DFT results

crystal & space group & functional & ΔHf [eV per atom] \\
\hline
Cs2GeBrI5 & I4mm & LDA & -1.2 \\